compound & symmetry & system & theory & remark & calculated VBM–CBM gap [eV] \\
\hline
CsRbCa2Bi2 & P4mm & - & PBEsol & - & 1.00 \\
Ir2Co7Ni & P3m1 & P = 10 GPa & PBEsol+DMFT & - & 0.00 \\
Rb5CuAs2 & R-3m & on the lattice of Cs5CuAs2 & HSE12s & - & 0.68 \\
PtMo2Se2Te4 & P-6m2 & -1% (0001) biaxial strain & MS-PBEl & - & 0.00 \\
GaSb3S3Te3 & Pm & -1.5% [010] uniaxial strain, lateral dimensions fixed & PBEsol & - & 0.00 \\
YZrNO2 & I212121 & - & HSE06 & - & 3.45 \\
Ca2RuSbO6 & C2/m & cell parameters taken from Ca2RuBiO6 & r2SCAN & - & 0.34 \\
CrSnS2 & R-3m & spins up-up-down & r2SCAN & - & 0.00 \\
VPtSe3Te & Pm & - & HSE06+D3(BJ) & - & 0.00 \\
La2AsN & P4/mmm & - & HSEsol & doubtful: the gap is so narrow that the bands may be crossed or inverted & 0.05 \\
Lu4ZrAg5 & P4/mmm & +5.4% shear strain between [001] and [110] & MGGAC & - & 0.00 \\
magnesiocoulsonite (MgV2O4) & - & - & mBEEF & not the ground state & 0.00 \\